DFT results

With r2SCAN+rVV10 with HSE06 band edges, we obtain for a B interstitial defect (B_i) in B1 PbS (chemical potentials referenced to the elemental phases) (remark: a lower state may be missing; not checked against measurements) a formation energy with the Fermi level at midgap of 1.93 eV and a thermodynamically stable charge state at E_F = E_VBM + E_g/2 of 3 e. Calculations on As on Sn's site in Zn2SnO4 (P4122) (with the pure elements as reservoirs) with rev-vdW-DF2 with HSE06 band edges (remark: not checked against measurements) yield a formation energy with the Fermi level at midgap of 0.64 eV and a thermodynamically stable charge state at E_F = E_VBM + E_g/2 of 1 e. With HSE06, we obtain for an Ag atom occupying a Ga lattice site (Ag_Ga) in ordered Ga0.25Al0.75P (P-43m, no. 215) (ordered alloy, chemical potentials referenced to the elemental phases) (remark: not checked against measurements) a formation energy with the Fermi level at midgap of 2.92 eV, a thermodynamically stable charge state at E_F = E_VBM + E_g/2 of -1 e, a ΔE_f(q = +1) with the Fermi energy at the VBM of 3.22 eV, a ΔE_f(q = 0) with the Fermi energy at the VBM of 3.37 eV, a ΔE_f(q = -1) with the Fermi energy at the VBM of 4.08 eV and a ΔE_f(q = -2) with the Fermi energy at the VBM of 5.29 eV. With HSE06, we obtain for a Rh atom occupying a Mo lattice site (Rh_Mo) in α-MoTe2 (chemical potentials referenced to the elemental phases) (remark: a hybrid suits this metal reservoir poorly; not checked against measurements) a formation energy with the Fermi level at midgap of 0.77 eV, a thermodynamically stable charge state at E_F = E_VBM + E_g/2 of 0.00 e, a ΔE_f(q = +1) with the Fermi energy at the VBM of 0.50 eV, a ΔE_f(q = 0) with the Fermi energy at the VBM of 0.77 eV and a ΔE_f(q = -1) with the Fermi energy at the VBM of 1.48 eV. Calculations on an Au atom occupying a Pb lattice site (Au_Pb) in orthorhombic PbZrO3 (site 4h, CN = 8 (O), ⟨d⟩ = 2.73 Å, elemental chemical-potential references) with r2SCAN with HSE06 band edges (remark: not checked against measurements) yield a formation energy with the Fermi level at midgap of 3.03 eV and a thermodynamically stable charge state at E_F = E_VBM + E_g/2 of -1 e. With r2SCAN+rVV10 with HSE06 band edges, we obtain for a P atom occupying a Se lattice site (P_Se) in rhombohedral Bi2Se3 (Wyckoff position 6c, 3-fold coordinated by Bi, mean distance 2.85 Å, elemental reservoirs) (remark: not checked against measurements) a formation energy with the Fermi level at midgap of 1.54 eV and a thermodynamically stable charge state at E_F = E_VBM + E_g/2 of -1 e. Calculations on a Mn interstitial defect (Mn_i) in ordered In0.75Al0.25As (P-43m, no. 215) (ordered alloy, chemical potentials referenced to the elemental phases) with rev-vdW-DF2 with HSE06 band edges (remark: a lower state may be missing; not checked against measurements) yield a formation energy with the Fermi level at midgap of 1.07 eV and a thermodynamically stable charge state at E_F = E_VBM + E_g/2 of 2 e. With r2SCAN+rVV10 with HSE06 band edges, we obtain for an Ag atom occupying a Mo lattice site (Ag_Mo) in 3R-MoS2 (chemical potentials referenced to the elemental phases) (remark: not checked against measurements) a formation energy with the Fermi level at midgap of 6.85 eV and a thermodynamically stable charge state at E_F = E_VBM + E_g/2 of -1 e. Calculations on a Rh atom occupying a Ba lattice site (Rh_Ba) in tetragonal BaTiO3 (chemical potentials referenced to the elemental phases) with rev-vdW-DF2 with HSE06 band edges (remark: the perfect host is probably unstable at 0 K; not checked against measurements) yield a formation energy with the Fermi level at midgap of 7.46 eV and a thermodynamically stable charge state at E_F = E_VBM + E_g/2 of 1 e. Calculations on Mo on Mg's site in MgZn3Se4 (P-43m) (an ordered alloy, with the pure elements as reservoirs) with HSE06 (remark: a hybrid suits this metal reservoir poorly; not checked against measurements) yield a formation energy with the Fermi level at midgap of 3.91 eV, a thermodynamically stable charge state at E_F = E_VBM + E_g/2 of 1 e, a ΔE_f(q = +2) with the Fermi energy at the VBM of 1.57 eV, a ΔE_f(q = +1) with the Fermi energy at the VBM of 2.59 eV, a ΔE_f(q = 0) with the Fermi energy at the VBM of 4.23 eV and a ΔE_f(q = -1) with the Fermi energy at the VBM of 6.82 eV. Calculations on a Zn atom occupying a Cd lattice site (Zn_Cd) in CdTe (chemical potentials referenced to the elemental phases) with HSE06 (remark: not checked against measurements) yield a formation energy with the Fermi level at midgap of -0.06 eV, a thermodynamically stable charge state at E_F = E_VBM + E_g/2 of 0.00 e and a ΔE_f(q = 0) with the Fermi energy at the VBM of -0.06 eV. Calculations on a Mn atom occupying a Hf lattice site (Mn_Hf) in 1T-HfS2 (chemical potentials referenced to the elemental phases) with rev-vdW-DF2 with HSE06 band edges (remark: not checked against measurements) yield a formation energy with the Fermi level at midgap of 3.40 eV and a thermodynamically stable charge state at E_F = E_VBM + E_g/2 of 0.00 e. Calculations on an As atom occupying a S lattice site (As_S) in stibnite Sb2S3 (Pnma, no. 62) (Wyckoff position 4c, 3-fold coordinated by Sb, mean distance 2.72 Å, elemental reservoirs) with r2SCAN+rVV10 with HSE06 band edges (remark: not checked against measurements) yield a formation energy with the Fermi level at midgap of 1.19 eV and a thermodynamically stable charge state at E_F = E_VBM + E_g/2 of -1 e. With HSE06, we obtain for a W atom occupying a La lattice site (W_La) in cubic La2O3 (Ia-3, no. 206) (Wyckoff position 24d, 6 O neighbors, mean distance 2.45 Å, chemical potentials referenced to the elemental phases (Δμ_i = 0)) (remark: a hybrid suits this metal reservoir poorly; not checked against measurements) a formation energy with the Fermi level at midgap of 3.41 eV, a thermodynamically stable charge state at E_F = E_VBM + E_g/2 of 3 e, a ΔE_f(q = +3) with the Fermi energy at the VBM of -4.00 eV, a ΔE_f(q = +2) with the Fermi energy at the VBM of -0.74 eV, a ΔE_f(q = +1) with the Fermi energy at the VBM of 2.78 eV and a ΔE_f(q = 0) with the Fermi energy at the VBM of 6.79 eV. With HSE06, we obtain for a Rh atom occupying a B lattice site (Rh_B) in c-BN (chemical potentials referenced to the elemental phases) (remark: a hybrid suits this metal reservoir poorly; not checked against measurements) a formation energy with the Fermi level at midgap of 10.93 eV, a thermodynamically stable charge state at E_F = E_VBM + E_g/2 of 0.00 e, a ΔE_f(q = +2) with the Fermi energy at the VBM of 7.47 eV, a ΔE_f(q = +1) with the Fermi energy at the VBM of 8.60 eV, a ΔE_f(q = 0) with the Fermi energy at the VBM of 10.93 eV and a ΔE_f(q = -1) with the Fermi energy at the VBM of 14.27 eV. Calculations on a Rh atom occupying a Sr lattice site (Rh_Sr) in cubic SrTiO3 (chemical potentials referenced to the elemental phases) with HSE06 (remark: a hybrid suits this metal reservoir poorly; not checked against measurements) yield a formation energy with the Fermi level at midgap of 6.19 eV, a thermodynamically stable charge state at E_F = E_VBM + E_g/2 of 1 e, a ΔE_f(q = +3) with the Fermi energy at the VBM of 3.42 eV, a ΔE_f(q = +2) with the Fermi energy at the VBM of 3.71 eV, a ΔE_f(q = +1) with the Fermi energy at the VBM of 4.52 eV and a ΔE_f(q = -1) with the Fermi energy at the VBM of 9.22 eV.